{"compound": "bare Cu2O(111)", "system": "N atom (bonded to O of the surface) of reacted NF3 (split into NO (with O from the slab, with no bond to the surface) and 3 × F (on Cu)), coverage 0.81 per nm²", "method": "r2SCAN+rVV10", "remark": "another termination may be more stable; the surface is metastable, as it has a lower form; includes a rearrangement of the slab; other products may be lower", "adsorbate–surface N–O bond length [Å]": 1.09, "height along the surface normal, measured from the adsorbate-free slab's topmost heavy atom [Å]": 1.5}
{"compound": "cubic scandium oxide", "space_group": "Ia-3, #206", "system": "nearest-neighbor N_{O}–V_{Sc} pair, C1 geometry, q = 0", "method": "RPBE at r2SCAN's lattice", "N–O bond length at the defect [Å]": 1.260}
{"compound": "ordered Hf0.5Zr0.5O2", "space_group": "Pc, #7", "system": "nearest-neighbor Mg_{Hf}–N_{O} pair, polar ortho. phase, Hf and Zr (001) planes stacked alternately, O site of coordination number 3, net charge -1, C1 defect symmetry", "method": "PBEsol at r2SCAN's lattice", "N–O bond length at the defect [Å]": 1.491}
{"compound": "cubic indium oxide", "system": "nearest-neighbor N_{O}–Zn_{In} pair, C1 geometry, q = +2", "method": "PBEsol at r2SCAN's lattice", "N–O bond length at the defect [Å]": 1.260}